First-principles data

According to r²SCAN with a full core hole, an O atom (neighbours Zn at 1.97 Å (which has 3 O), Zn at 2.00 Å (4 O), Zn at 2.09 Å (4 O), In at 2.10 Å (5 O); 2.43 Å from the defect) at an O vacancy (charge 0; the missing O was bonded to 2 In and 2 Zn; nearest metals Zn at 1.7 Å, In at 2.0 Å, Zn at 2.3 Å, In at 2.5 Å and In at 3.2 Å) in amorphous In-Ga-Zn-O (In:Ga:Zn = 3:1:2) (broadening = 1 eV, energy calibrated to expt. ZnO peak) (remark: not checked against measurements; a learned potential made the glass; it may ionize in a larger cell) has an O K-edge XANES peak height (absolute cross section, peak 1 of 3) of 0.94 Mb, a peak absorption cross section at the oxygen K edge (2nd peak out of 3) of 0.56 Mb and an absolute height of the 3rd of 3 oxygen K-edge absorption peaks of 0.48 Mb.
According to r²SCAN molecular dynamics, one impact of a neutral 14 eV Ar atom on graphite (0001) (60° off-normal incidence, aimed along a line 1.42 Å from one top-layer C atom and 1.17 Å from another, substrate temperature 0 K, depths relative to the highest substrate atom, negative above it) (remark: one trajectory, not a mean) has a ΔE_pot at 178.4 fs of 1.40 eV.